a-SiO2 slab with 4.1 surface OH per nm², reaction [C2H3O2]* + Mo(NMe2)4 → NMe2* + [C2H3O2]Mo(NMe2)3 (Mo(NMe2)4 = tetrakis(dimethylamido)molybdenum) at a full inhibitor layer of acetic acid (bound by AcOH + OH* → C2H3O2* + H2O; 3.4 per nm²), less one molecule per cell,, supercell area 1.45 nm², p_gas = 10 Pa / transition-state theory on r²SCAN+rVV10 (remark: not checked against measurements; from a constrained structure, not a true saddle; one patch of a glass that a learned potential made; the slab has a lower form; with estimated vibrations) / base-10 logarithm of the per-site net rate in s⁻¹ at 150 °C, assuming no competing reactions -6.1 / base-10 logarithm of the per-site net rate in s⁻¹ at 250 °C, assuming no competing reactions -5.9 / base-10 logarithm of the per-site net rate in s⁻¹ at 350 °C, assuming no competing reactions -5.7
non-crystalline Si3N4 with 4.3 surface NH2 and 4.3 surface NH per square nanometer, reaction [C2H3O2]* + RuCp2 → C5H5* + [C2H3O2]Ru(C5H5) (RuCp2 = bis(cyclopentadienyl)ruthenium) at a full inhibitor layer of acetic acid (bound by AcOH + NH2* → C2H3O2* + NH3; 4.3 per nm²), supercell area 1.16 nm², p_gas = 10 Pa / transition-state theory on r²SCAN+rVV10 (remark: not checked against measurements; from a constrained structure, not a true saddle; its edge-sharing tetrahedra may be unusually reactive; one patch of a glass that a learned potential made; the final products' energy is unknown; the slab has a lower form; with estimated vibrations) / base-10 logarithm of the per-site net rate in s⁻¹ at 150 °C, assuming no competing reactions -49.4 / base-10 logarithm of the per-site net rate in s⁻¹ at 250 °C, assuming no competing reactions -40.1 / base-10 logarithm of the per-site net rate in s⁻¹ at 350 °C, assuming no competing reactions -33.7
bare Ru(0001) surface, reaction PhSH → S* + C6H5* + H* (in which further bonds part too; PhSH = benzenethiol), supercell area 1.01 nm², p_gas = 10 Pa / transition-state theory on r²SCAN+rVV10 (remark: this method missed its lab check on sticking probabilities; other bonds change too; with estimated vibrations) / base-10 logarithm of the per-site net rate in s⁻¹ at 150 °C, assuming no competing reactions 4.3 / base-10 logarithm of the per-site net rate in s⁻¹ at 250 °C, assuming no competing reactions 4.3 / base-10 logarithm of the per-site net rate in s⁻¹ at 350 °C, assuming no competing reactions 4.3 / base-10 logarithm of the per-site net rate in s⁻¹ at 450 °C, assuming no competing reactions 4.3
bare W(110) surface, reaction HfI4 → HfI3* + I* at a full inhibitor layer of (dimethylamino)trimethylsilane (bound by SiMe3(NMe2) → SiC5H14N* + ½ H2; 2.0 per nm²), supercell area 1.48 nm², p_gas = 10 Pa / transition-state theory on rev-vdW-DF2//r²SCAN+rVV10 (remark: not checked against measurements; from a constrained structure, not a true saddle; the inhibitors move aside, over an unknown barrier; the rate leaves out the wait in a deeper state, so may be far too fast; the top may be a constrained point on the way into the layer; with estimated vibrations) / base-10 logarithm of the per-site net rate in s⁻¹ at 150 °C, assuming no competing reactions 0.6 / base-10 logarithm of the per-site net rate in s⁻¹ at 250 °C, assuming no competing reactions -0.2 / base-10 logarithm of the per-site net rate in s⁻¹ at 350 °C, assuming no competing reactions -2.3